Computed values

r2SCAN predicts that Mo2InGaO8 (C2) has a density of 6.348 g/cm³, a mean distance to the nearest neighbour of 1.913 Å, a lattice constant a of 6.900 Å, a lattice constant b of 11.09 Å, a lattice constant c of 4.830 Å and a β of the conventional cell of 134.4 °.
HSE12s predicts that a (001) film of Y3Cu2Zn4 (about 8 Å thick (on the ordered crystal's own axes), with Lu for the outermost Y) has a work function of 3.61 eV.
r2SCAN+rVV10 gives the (001) surface of LaNiGe2 (Cmcm) (6.3 Å film) a density of states within about 0.2 eV of the Fermi level of 0.776 states/eV per atom.
HSE06 predicts that a neutral S vacancy in Mn$_2$GeS$_4$ (Fd$\bar{3}$m) (28-atom host supercell, chemical potentials taken from the elemental phases) (remark: doubtful: it includes the strain energy of another functional's geometry) has a defect formation energy of 1.28 eV.
PBEsol predicts that a (001)-oriented BaTeS$_3$ surface (Pnma) (thickness t = 5.5 Å) has a calculated smallest direct gap of 2.066 eV.
SevenNet-0 (machine-learned potential) gives AgNi$_3$In (C2/m) an energy of formation of 0.04 eV/atom.
r2SCAN predicts that MnPd$_5$ (C2/m) (remark: not the ground state) has a mean distance from Pd to its 12 nearest neighbours of 2.764 Å.
PBEsol predicts that the (11-20) surface of MgGa (P-6m2) (6.3 Å film) (remark: doubtful) has a density of states within about 0.2 eV of the Fermi level of 0.421 states/eV per atom.
HSE06 predicts that a (110)-oriented monoclinic GdNbO$_4$ surface (thickness t = 9.6 Å) has an ionization energy of 6.15 eV.
r2SCAN predicts that a neutral Ru vacancy in Ti$_3$RuCu$_2$ (P4/mmm) (periodic cell with 24 atoms) has a mean outward shift of the defect site's first shell of neighbours of -0.061 Å and a largest shift of a host atom of 0.062 Å.
rev-vdW-DF2 predicts that the (110) surface of Nb4VIr5 (P4/mmm) (8.0 Å film) has a density of states within about 0.2 eV of the Fermi level of 1.095 states/eV per atom.
r2SCAN predicts that P at the Se position (site 1 of 2) in CdZn$_5$S$_4$Se$_2$ (Pm) (substitution level 1/4) has a lattice constant a of 6.823 Å, a lattice constant b of 3.860 Å, a lattice constant c of 9.673 Å, a mean distance from the doped site to its 4 nearest neighbours of 2.338 Å and a change in volume per atom of -1.237 %.
HSE06 gives a (11$\bar{2}$0)-oriented TiAgIn surface (P6$_3$/mmc) (thickness t = 4.6 Å) a calculated band gap of 0.00 eV.
N12-SX predicts that CrNiF$_6$ (R$\bar{3}$) (remark: doubtful) has a calculated widest gap near the Fermi level of 2.555 eV.
PBEsol predicts that neutral antisite In on the La sublattice (14-fold site) in La$_9$In$_3$C$_2$ (P$\bar{3}$m1) (periodic cell with 28 atoms) has a density of states within about 0.4 eV of the Fermi level of 0.830 states/eV per atom.
r2SCAN predicts that a neutral P vacancy (site 1 of 2) in Y$_4$P$_3$Se (I4/mmm) (32-atom host supercell, chemical potentials taken from the elemental phases) has a defect formation energy of 4.24 eV.
PBEsol gives SrCuFeCoF$_8$ (Cmm2) an energy of formation of -2.22 eV/atom.
vdW-DF predicts that a (010)-oriented La$_6$AgIn$_5$ surface (Cmmm) (thickness t = 8.2 Å) has a density of states within about 0.2 eV of the Fermi level of 1.292 states/eV per atom.
r2SCAN gives Li$_2$TlICl$_2$ (I$\bar{4}$2m) a hole mass (harmonic mean over directions) of 1.191 m_e and an energy of mixing from Li2TlI3 and Li2TlCl3 in the P-4m2 structure of 1.647 meV/atom.
HSE06 predicts that a (100)-oriented SrRhGa$_3$ surface (I4mm) (thickness t = 13.0 Å) has a density of states within about 0.2 eV of the Fermi level of 0.435 states/eV per atom.
PBEsol predicts that La3LuNi4Sn2 (Amm2) has a density of states within about 0.4 eV of the Fermi level of 0.692 states/eV per atom and an energy of mixing from La2Ni2Sn and Lu2Ni2Sn in the P4/mbm structure of 12.65 meV/atom.
SCAN+rVV10 gives Cr at the S position in orthorhombic InS (substitution level 1/16) (remark: doubtful: it includes the strain energy of another functional's geometry) a substitution energy of 4.03 eV.
r2SCAN gives neutral antisite Zn on the Al sublattice in BaZn$_2$Al (R$\bar{3}$m) (periodic cell with 32 atoms) a mean outward shift of the defect site's first shell of neighbours of -0.046 Å and a largest shift of a host atom of 0.072 Å.
SevenNet-0 (machine-learned potential) predicts that CsRbNa$_2$Cd$_2$O$_4$ (C2) has a highest zone-centre vibration of the computed cell of 424.3 cm⁻¹.